Simulation summary

We ran rev-vdW-DF2 on the surface reaction CHNH(ad) → CH(ad) + NH(ad) on Si-terminated MoSi2(10-11) (hexagonal phase) (remark: the barrier may be too low, as DFT didn't follow the whole path) and found that its C-N bond length in the transition state (breaking bond) is 2.41 angstrom, its modulus of the imaginary harmonic frequency of the transition structure on a rigid slab is 205 cm⁻¹, its net atomic Bader charges summed over the adsorbate in the transition state is -2.06 e and its ΔZPE‡ (forward) is -0.10 eV.
When the CH2N(a) → CH2(a) + N(a) step on the C49-TiSi2(021) slab terminated by Si (bulk cell with a < c < b) is calculated with rev-vdW-DF2, the C-N bond length in the transition state (breaking bond) is 2.06 angstrom, the modulus of the imaginary harmonic frequency of the transition structure on a rigid slab is 360 cm⁻¹, the net atomic Bader charges summed over the adsorbate in the transition state is -2.17 e and the ΔZPE‡ (forward) is -0.08 eV.
When the reaction CNH2* → NH2* + C* on Si-terminated NbSi2(10-12) is calculated with rev-vdW-DF2, the C-N bond length in the transition state (breaking bond) is 2.15 angstrom, the modulus of the imaginary harmonic frequency of the transition structure on a rigid slab is 367 cm⁻¹, the net atomic Bader charges summed over the adsorbate in the transition state is -2.23 e and the ΔZPE‡ (forward) is -0.08 eV.
When the reaction CHNH2* → NH2* + CH* on Si-terminated CoSi2(111) is calculated with rev-vdW-DF2, the C-N bond length in the transition state (breaking bond) is 2.22 angstrom, the modulus of the imaginary harmonic frequency of the transition structure on a rigid slab is 276 cm⁻¹, the net atomic Bader charges summed over the adsorbate in the transition state is -1.33 e and the ΔZPE‡ (forward) is -0.10 eV.
When the reaction CH2NH* → CH2* + NH* on Si-terminated PtSi(011) (axes b < a < c) is calculated with rev-vdW-DF2, the C-N bond length in the transition state (breaking bond) is 2.61 angstrom, the modulus of the imaginary harmonic frequency of the transition structure on a rigid slab is 234 cm⁻¹, the net atomic Bader charges summed over the adsorbate in the transition state is -1.74 e and the ΔZPE‡ (forward) is -0.16 eV.
When the reaction HCN* → CH* + N* on Ru(0001) precovered with 7.9 F per nm² (1.02 nm² cell) is calculated with rev-vdW-DF2 (remark: the layer rearranges into a higher form than its reference, and a lower one may exist; the barrier may be too low, as DFT didn't follow the whole path), the C-N bond length in the transition state (breaking bond) is 1.87 angstrom, the modulus of the imaginary harmonic frequency of the transition structure on a rigid slab is 315 cm⁻¹, the net atomic Bader charges summed over the adsorbate in the transition state is -0.90 e and the ΔZPE‡ (forward) is -0.04 eV.
We ran rev-vdW-DF2 on the reaction CCNC* → C2* + CN* on Al/Co-terminated CoAl(110) and found that its C-N bond length in the transition state (breaking bond) is 1.89 angstrom, its modulus of the imaginary harmonic frequency of the transition structure on a rigid slab is 331 cm⁻¹, its net atomic Bader charges summed over the adsorbate in the transition state is -2.24 e and its ΔZPE‡ (forward) is -0.02 eV.
We ran rev-vdW-DF2 on the elementary step CH3NCH2* → CH3N* + CH2* on NiSi(111) with mixed Ni/Si termination and found that its C-N bond length in the transition state (breaking bond) is 2.42 angstrom, its modulus of the imaginary harmonic frequency of the transition structure on a rigid slab is 262 cm⁻¹, its net atomic Bader charges summed over the adsorbate in the transition state is -1.97 e and its ΔZPE‡ (forward) is -0.13 eV.
We ran rev-vdW-DF2 on CH3N(a) → CH3(a) + N(a) on NiAl(110)-Al/Ni and found that its C-N bond length in the transition state (breaking bond) is 2.05 angstrom, its modulus of the imaginary harmonic frequency of the transition structure on a rigid slab is 518 cm⁻¹, its net atomic Bader charges summed over the adsorbate in the transition state is -1.57 e and its ΔZPE‡ (forward) is -0.12 eV.
We ran rev-vdW-DF2 on CH3NH2* → CH3* + NH2* on Si-terminated RhSi(011) (MnP-type, b < a < c) and found that its C-N bond length in the transition state (breaking bond) is 2.29 angstrom, its modulus of the imaginary harmonic frequency of the transition structure on a rigid slab is 471 cm⁻¹, its net atomic Bader charges summed over the adsorbate in the transition state is -0.43 e and its ΔZPE‡ (forward) is -0.18 eV.
When loss of a C atom from CNH2* to the Ir(111) surface, leaving NH2* + C* is calculated with rev-vdW-DF2, the C-N bond length in the transition state (breaking bond) is 2.21 angstrom, the modulus of the imaginary harmonic frequency of the transition structure on a rigid slab is 278 cm⁻¹, the net atomic Bader charges summed over the adsorbate in the transition state is -0.55 e and the ΔZPE‡ (forward) is -0.05 eV.
When CH3NC(CH3)NCH* → CH3NC(CH3)N* + CH* on Ru/Si-terminated RuSi(110) with the CsCl structure is calculated with rev-vdW-DF2, the C-N bond length in the transition state (breaking bond) is 1.92 angstrom, the modulus of the imaginary harmonic frequency of the transition structure on a rigid slab is 481 cm⁻¹, the net atomic Bader charges summed over the adsorbate in the transition state is -1.73 e and the ΔZPE‡ (forward) is -0.06 eV.
We ran rev-vdW-DF2 on the reaction CNH2* → NH2* + C* on Si-terminated TiSi(210) (axes b < c < a) and found that its C-N bond length in the transition state (breaking bond) is 2.18 angstrom, its modulus of the imaginary harmonic frequency of the transition structure on a rigid slab is 370 cm⁻¹, its net atomic Bader charges summed over the adsorbate in the transition state is -1.82 e and its ΔZPE‡ (forward) is -0.11 eV.
We ran rev-vdW-DF2 on the reaction CH3CH(CH3)NCH(O)CHNCH(CH3)CH3* → CH3CH(CH3)NCHCHO* + CH3CH(CH3)N* on Ni(111) and found that its C-N bond length in the transition state (breaking bond) is 2.07 angstrom, its modulus of the imaginary harmonic frequency of the transition structure on a rigid slab is 312 cm⁻¹, its net atomic Bader charges summed over the adsorbate in the transition state is -1.12 e and its ΔZPE‡ (forward) is -0.11 eV.
When splitting of CH2NH2* into co-products CH2* and NH2* on the (110) face of molybdenum is calculated with rev-vdW-DF2, the C-N bond length in the transition state (breaking bond) is 2.07 angstrom, the modulus of the imaginary harmonic frequency of the transition structure on a rigid slab is 441 cm⁻¹, the net atomic Bader charges summed over the adsorbate in the transition state is -0.76 e and the ΔZPE‡ (forward) is -0.12 eV.
We ran rev-vdW-DF2 on decomposition of adsorbed CHNH to adsorbed CH and adsorbed NH on Al-terminated θ-CuAl2(001) and found that its C-N bond length in the transition state (breaking bond) is 2.12 angstrom, its modulus of the imaginary harmonic frequency of the transition structure on a rigid slab is 420 cm⁻¹, its net atomic Bader charges summed over the adsorbate in the transition state is -2.73 e and its ΔZPE‡ (forward) is -0.08 eV.
We ran rev-vdW-DF2 on HCN_ad → CH_ad + N_ad on TiN(100) (mixed N and Ti termination) and found that its C-N bond length in the transition state (breaking bond) is 2.19 angstrom, its modulus of the imaginary harmonic frequency of the transition structure on a rigid slab is 365 cm⁻¹, its net atomic Bader charges summed over the adsorbate in the transition state is -0.96 e and its ΔZPE‡ (forward) is -0.03 eV.
When the dissociation of CH2NH2* into CH2* and NH2* on Mo/N-terminated β-Mo2N(001) is calculated with rev-vdW-DF2 (remark: the program warned about an electronic state), the C-N bond length in the transition state (breaking bond) is 1.98 angstrom, the modulus of the imaginary harmonic frequency of the transition structure on a rigid slab is 509 cm⁻¹, the net atomic Bader charges summed over the adsorbate in the transition state is -0.71 e and the ΔZPE‡ (forward) is -0.16 eV.